crystal & space group & system & method & remark & result \\
\hline
CoNi & P6̄m2 & (112̄0) slab, 4.9 Å film & DFT (LDA) & - & calculated bandgap 0.00 eV \\
ordered Rb₀.₅K₀.₅N₂ & C2/m & - & DFT-PBEsol & - & bulk modulus B_0 22 GPa \\
Pd3PtGe2 & C2/c & - & DFT-PBEsol & doubtful: it relaxed to a cell whose proportions differ from the given one's by over 8% & lowest optical-branch frequency at the BZ center (negative for an imaginary mode) 42.10 cm⁻¹ \\
ordered Sc₀.₆₂₅In₀.₃₇₅N & Fmm2 & neutral native N interstitial, 48-atom cell & DFT-HSE06 & - & greatest distance moved by any host atom 0.697 Å \\
GeTe₄Zn₂ & I4̄2m & (101) slab, 21.3 Å film & HSEsol & doubtful: it includes the strain energy of another functional's geometry & γ_surf 0.28 J/m^2 \\
2H ε-GaSe & - & substitutional Bi impurity at the Ga site (site 1 of 2), 25% Bi & rev-vdW-DF2 & - & calculated electronic gap between occupied and empty levels 0.000 eV \\
AgAu3Al4O8 & Imm2 & - & DFT-HSE06 & doubtful: it includes the strain energy of another functional's geometry & energy relative to the composition-weighted average of AgAlO₂ and AuAlO₂ in their P63/mmc forms -9.057 meV/atom \\
Rh₃W & P6₃/mmc & - & r2SCAN+rVV10 & - & DOS near E_F (about ±0.4 eV) 0.676 states/eV per atom \\
AgAlIn₄Te₈ & P4̄2m & - & DFT (LDA) & - & E_form -0.27 eV/atom \\
Hf₃Te₂ & I4/mmm & substitutional B impurity at the Te site, 25% B & DFT-HSE06 & - & DOS near E_F (about ±0.4 eV) 0.298 states/eV per atom \\
CdKNaPbS₄ & C2 & - & DFT-PBEsol & doubtful: it relaxed to a cell whose proportions differ from the given one's by over 8% & strong-absorption onset (α = 10 μm⁻¹) 1.896 eV; reflectance R at λ = 589 nm 29.10 %; index of refraction n for 589 nm light 2.902; extinction coefficient κ (λ = 589 nm) 1.071; index of refraction n for 193 nm light 1.893; extinction coefficient κ (λ = 193 nm) 1.603 \\
BaCoSi₂ & Pmmn & (100) slab, 9.7 Å film & rev-vdW-DF2 & doubtful: it includes the strain energy of another functional's geometry & γ_surf 1.23 J/m^2 \\
FeNiZn₂ & P4/mmm & (110) slab, 3.7 Å film & PBEsol+DMFT & - & largest local d moment surviving at long times in the paramagnet 2.232 μB; highest instantaneous on-site magnetic moment of the d electrons 2.518 μB \\
AgMgSr₆ & I4/mmm & - & MACE-MPA-0 (machine-learned potential) & - & V/N 44.5 Å^3/atom \\
B₄Nb₃Ti & Pmm2 & substitutional C impurity at the B site (site 4 of 4), 1 in 16 & DFT-HSE06 & - & DOS near E_F (about ±0.4 eV) 0.188 states/eV per atom \\
GaIn₂Mg₆ & P6̄2m & (101̄0) slab, 13.9 Å film & HSEsol+SOC & - & calculated bandgap 0.00 eV \\
ordered Ta₀.₂₅Nb₀.₇₅Mo & P2/m & - & DFT-HSE06 & - & E_form -0.09 eV/atom \\
BaPdSr₂ & Cmcm & substitutional Na impurity at the Sr site, 1 in 12 & DFT (LDA) & doubtful: it includes the strain energy of another functional's geometry & substitution energy 0.24 eV \\
ZrPd2Al5 & - & (100) film, about 10 Å thick (on the ordered crystal's own axes) & BEEF-vdW & - & calculated bandgap 0.00 eV \\
Cu₂PdPt₈ & C2/m & (001) slab, 11.8 Å film & HISS & - & vacuum work function 5.28 eV \\
AuC₂Hf₄Zn & P6̄m2 & - & DFT-r2SCAN & - & DOS near E_F (about ±0.2 eV) 0.521 states/eV per atom \\
Ba₃Cu₂Pt₇ & R3̄m & neutral vacancy on the Cu sublattice, 36-atom cell & DFT-PBEsol & - & DOS near E_F (about ±0.4 eV) 0.446 states/eV per atom \\
PSn₃Zr₅ & P6₃/mcm & substitutional Pb impurity at the Sn site, 1 in 12 & DFT-HSE06 & - & substitution energy 0.67 eV \\
Br₄Te & C2/c & neutral vacancy on the Br sublattice (2-fold site), 30-atom cell, Te-rich & HSE06+D3(BJ) & doubtful: it includes the strain energy of another functional's geometry & ΔE_f 1.08 eV \\
CdN₂Si & I4̄2d & (110) slab, 6.7 Å film & PET-OMAD-S (machine-learned potential) & - & γ_surf 1.89 J/m^2 \\
CuPt₅ & C2/m & - & MS1 & - & DOS near E_F (about ±0.2 eV) 1.125 states/eV per atom \\
BBr₂O₃RbZn₂ & R32 & substitutional Cl impurity at the Br site, 1 in 8 & DFT-PBEsol & - & substitution energy -0.32 eV \\
NbRu₃TaTi & P4mm & substitutional Zr impurity at the Ta site, 1 in 4 & DFT-r2SCAN & - & DOS near E_F (about ±0.4 eV) 0.732 states/eV per atom \\
YPdGe2 & C2/m & - & DFT-r2SCAN & - & unit-cell parameter a 17.02 Å; b-axis lattice constant 8.720 Å; c 4.300 Å \\
CaCuMg & P6̄2m & (101̄0) slab, 6.5 Å film & DFT-PBEsol & - & vacuum work function 2.86 eV \\
Br₅Cs₂NbS & I4mm & neutral antisite Br on the S sublattice, 36-atom cell & DFT-r2SCAN & - & calculated maximum bandgap in the neighbourhood of the Fermi energy 1.290 eV; calculated electronic gap between occupied and empty levels 0.324 eV \\
CsF₆HgNa & P312 & - & DFT-r2SCAN & doubtful: the cells may differ in a second way, such as a distortion that only some of them made, so their differences needn't come from the stated change & calculated bandgap 0.00 eV \\